When AuTaCl6 (space group #148) is calculated with rSCAN (remark: doubtful: it includes the strain energy of another functional's geometry), the formation energy from the elements is -1.15 eV/atom.
We ran r²SCAN on CoPt6In (space group #123) (remark: not the ground state) and found that its formation energy from the elements is -0.27 eV/atom.
We ran DFT-LDA on HfNb3CN2 (space group #44) (remark: doubtful: it includes the strain energy of another functional's geometry) and found that its formation energy from the elements is -1.25 eV/atom.
When Cd2HgS2Se (space group #44) is calculated with GGA-PBEsol, the formation energy from the elements is -0.46 eV/atom.
We ran MACE-MPA-0 (machine-learned potential) on Y2Pt3PdAl2 (space group P3m1) and found that its formation energy from the elements is -1.14 eV/atom.
We ran r²SCAN on Ti8AgAuGa6 (space group #139) and found that its formation energy from the elements is -0.45 eV/atom.
When CuNbO3 (space group #12) is calculated with r²SCAN, the formation energy from the elements is -2.19 eV/atom.
When Pt4PdNi5 (space group #123) is calculated with r²SCAN, the formation energy from the elements is -0.10 eV/atom.
When Na3In3Ga2N6 (space group #174) is calculated with DFT-LDA, the formation energy from the elements is -0.18 eV/atom.
We ran HSE06+D3(BJ) on NbW3S3Se5 (space group #156) (remark: doubtful: it includes the strain energy of another functional's geometry) and found that its formation energy from the elements is -0.81 eV/atom.
We ran HSE on SrMg2P2O8 (space group R3m) and found that its formation energy from the elements is -2.65 eV/atom.
When Hf3Ge3S2Se10 (space group Cm) is calculated with r2SCAN+D3(BJ), the formation energy from the elements is -0.85 eV/atom.